DFT results

| crystal | space group | theory | remark | energy of formation [eV/atom] |
|---|---|---|---|---|
| Ca4Au2SbP | #10 | LDA | doubtful: it includes the strain energy of another functional's geometry | -0.96 |
| rubidium silver hydride Rb4AgH5 | #166 | PET-MAD-S 1.6+D3(BJ) (machine-learned potential) | - | -0.03 |
| Zr-Pd-Au compound Zr2PdAu | #123 | HSE06 | doubtful: it includes the strain energy of another functional's geometry | -0.54 |
| Ag2GeSeTe2 | #36 | r2SCAN+D3(BJ) | - | -0.09 |
| Hg2SiS4 | I-42m | r2SCAN+SOC | - | -0.49 |
| beryllium lead sulfide Be2PbS3 | #164 | WC | - | -0.49 |
| calcium yttrium sulfide Ca2YS3 | #164 | r2SCAN | - | -2.41 |
| In2S2Te | #9 | PET-OMat-S (machine-learned potential) | - | -0.46 |
| Au4S4IBr3 | #1 | rVV10 | - | -0.25 |
| Ti3Ge4Si2 | #21 | r2SCAN | - | -0.41 |
| Ta-Nb-W compound TaNbW10 | #2 | r2SCAN+D3(BJ)+SOC | doubtful: it includes the strain energy of another functional's geometry | -0.05 |
| zirconium tungsten nitride ZrWN | #157 | r2SCAN+rVV10 | - | -0.88 |
| magnesium mercury zinc telluride MgHgZn2Te4 | #82 | rev-vdW-DF2 | - | -0.43 |
| RhAu2Zn4 | I4/mmm | LDA | doubtful: it includes the strain energy of another functional's geometry | -0.27 |
| HfMoSe2Te2 | #187 | r2SCAN+rVV10 | - | -0.62 |
| Co-Zn-Sn compound Co2ZnSn | #225 | PBEsol | - | -0.06 |
| silver hafnium selenide Ag2HfSe3 | #44 | rev-vdW-DF2 | - | -0.56 |
| Co-Pt compound CoPt5 | #123 | MACE-MPA-0 (machine-learned potential) | - | -0.05 |
| AsSeBr | #186 | PET-OMat-S+D3(BJ) (machine-learned potential) | - | -0.40 |
| Ti-V-Nb compound TiVNb6 | #123 | HSE06 | doubtful: it includes the strain energy of another functional's geometry | 0.07 |
| chalcopyrite AgTlSe2 | #122 | HSE06 | - | -0.27 |
| Cd2MgSeTe2 | #5 | PET-OMAD-S (machine-learned potential) | - | -0.51 |
| Lu3TeS2 | #164 | HSE06 | - | -1.73 |
| Li-Zr-Ir-Sn compound LiZrIrSn | #216 | r2SCAN | - | -0.88 |